First-principles data

| Formula | Symmetry | Case | Method | Remark | Result |
|---|---|---|---|---|---|
| KAg3F6 | Cmmm, No. 65 | - | PET-MAD-S 1.6 (machine-learned potential) | - | highest zone-centre vibration of the computed cell 455.1 cm⁻¹ |
| BaMnCoP2(100) | I-4m2, No. 119 | t_film = 7.6 Å | r²SCAN+rVV10 | doubtful | net magnetic moment 0.5 μB/atom |
| MgZnSe2(100) | Pmn21, No. 31 | t_film = 10.2 Å | hybrid DFT (HSE06) | - | theoretical smallest direct gap 3.240 eV |
| B2AsP | Pmc21, No. 26 | - | hybrid DFT (HSE06) | - | density 4.233 g/cm³; mean distance to the nearest neighbour 1.978 Å; mean distance from P to its 4 nearest neighbours 1.967 Å; mean distance from As to its 4 nearest neighbours 2.054 Å |
| Nb3Au2 | - | thin film exposing the (110) face, thickness: approx. 10 Å | DFT (PBEsol) | - | work function 4.7 eV |
| PtNi3GeSi3 | R3, No. 146 | Pd(Pt) defect, 1 of 4 replaced | OFR2 | - | density of states within about 0.4 eV of the Fermi level 0.400 states/eV per atom |
| Cu5S4 | I-42m, No. 121 | neutral V(Cu) defect (site 2 of 3), 36-site supercell | optPBE-vdW | - | density of states within about 0.4 eV of the Fermi level 0.682 states/eV per atom |
| Co5Ni2Al5 | C2 | neutral Co vacancy (next to 2 Al, 8 Co and 2 Ni), 36-atom cell, from the pure elements | PET-OMat-S (machine-learned potential) | - | formation energy 1.4 eV |
| CdZn5O6 | C2/m, No. 12 | - | DFT (PBEsol) | - | theoretical widest gap near the Fermi level 0.459 eV; theoretical gap between filled and empty levels 0.459 eV |
| SrZrO3 | Pmc21, No. 26 | - | HSE06+BSE | - | reflectance at 589 nm 13.98 %; refractive index at 589 nm 2.194 |
| Mo4GaGeC2 | P-6m2, No. 187 | - | PET-OMAD-S (machine-learned potential) | without LO-TO splitting | highest zone-center phonon frequency 615 cm-1 |
| RbCaCl3(100) | P4/mbm, No. 127 | t_film = 7.4 Å | PET-MAD-S 1.6 (machine-learned potential) | - | surface energy 0.3 J/m2 |
| TaSe2 | P-6m2, No. 187 | freestanding sheet, N = 4 layers | r²SCAN+D3(BJ) | - | density of states within about 0.2 eV of the Fermi level 0.769 states/eV per atom |
| Rb2PbTe2 | Ibam, No. 72 | neutral V(Rb) defect, 30 atoms per supercell, pure elements as reference | DFT (PBEsol) | - | formation energy 2.2 eV |
| Cu2STe(110) | I-42d, No. 122 | t_film = 7.7 Å | DFT-LDA | - | work function 5.6 eV |
| Hf2Nb2CN3 | P4/mmm, No. 123 | - | hybrid DFT (HSE06) | - | density of states within about 0.4 eV of the Fermi level 0.348 states/eV per atom |
| B4PAsSb2 | Pmm2, No. 25 | Te(As) defect, 1 of 8 replaced | rev-vdW-DF2 | - | theoretical widest gap near the Fermi level 0.320 eV; theoretical gap between filled and empty levels 0.000 eV |
| Po6Bi4As2Se3 | C2/m, No. 12 | - | HSE06+D3(BJ) | doubtful: it includes the strain energy of another functional's geometry | energy of mixing from Po2As2Se and Po2Bi2Se in the R-3m structure 21.07 meV/atom |
| Ti6In2N | P-3m1 | (10-10) surface, 15.3 Å film | DFT (r2SCAN) | - | mean distance to the nearest neighbour 2.262 Å; distance between the film's outermost nuclei 13.82 Å; shortest distance between two atoms 2.012 Å |
| Mg4Y5Zn | P4/mmm | (101) surface, 10.8 Å film | HSE12 | - | theoretical band gap 0.0 eV |
| BeZnS2 | Pmc21, No. 26 | - | DFT (PBEsol) | - | volume 17 Å³/atom |
| FeIr6Pt | P4/mmm | Ru substituting for Ir (next to 2 Fe, 8 Ir and 2 Pt), 1 in 24 | DFT (r2SCAN) | doubtful | density of states within about 0.4 eV of the Fermi level 1.021 states/eV per atom; spin polarisation near the Fermi level 14.11 %; net spin moment of the cell 11.53 μB; largest spin moment on one atom 3.215 μB |
| BaOsF6 | R-3m, No. 166 | - | DFT (r2SCAN) | doubtful | hole mass (harmonic mean over directions) 8.008 m_e |
| GeSi11 | C222, No. 21 | As(Ge) defect, 1 of 4 replaced | DFT (r2SCAN) | - | substitution energy 0.4 eV |
| MnFe2Si | Fm-3m | - | DFT (PBEsol) | - | density of states within about 0.4 eV of the Fermi level 0.817 states/eV per atom; spin polarisation near the Fermi level 84.42 %; largest spin moment on one atom 2.413 μB |
| B3 BeTe | - | Pt(Be) defect, 1 of 16 replaced | r²SCAN+rVV10 | - | substitution energy 2.2 eV |
| Ti8C3N2 | C2/m, No. 12 | Pb(Ti) defect (next to 3 C and 1 N), 1 of 16 replaced | DFT (r2SCAN) | - | substitution energy 5.6 eV |
| TiAgAuGa | P4/nmm, No. 129 | - | hybrid DFT (HSE06) | - | formation energy -0.2 eV/atom |
| Mg4La2RhAg | Amm2 | - | rev-vdW-DF2 | - | density of states within about 0.4 eV of the Fermi level 0.589 states/eV per atom |
| RbVSe2 | Fddd, No. 70 | neutral Vac(Se) defect, 32 atoms per supercell, pure elements as reference | DFT (PBEsol) | - | formation energy 3.5 eV |
| Zr5C4N | Immm | (010) surface, 9.3 Å film | hybrid DFT (HSE06) | doubtful: it includes the strain energy of another functional's geometry | surface energy 1.7 J/m2 |
| B2 RhIn | - | Zr(In) defect, x_Zr = 3.7% | DFT (r2SCAN) | - | density of states within about 0.4 eV of the Fermi level 0.496 states/eV per atom |